Calculated properties

| crystal | system | theory | remark | ⁶⁹Ga A-tensor eigenvalue of least magnitude [MHz] | intermediate-magnitude principal value of the ⁶⁹Ga hyperfine tensor [MHz] | ⁶⁹Ga principal hyperfine coupling constant (largest in magnitude) [MHz] |
|---|---|---|---|---|---|---|
| hexagonal GaN | V(Ga)–H(i) complex, charge 0, spin 1, about Cs symmetry, nucleus: Ga with 4 N at 1.89 to 1.98 Å, 4.7 Å from the atom with the most spin | HSE06 hybrid DFT | the isotropic part lacks core polarization | -7.33 | -9.67 | -9.92 |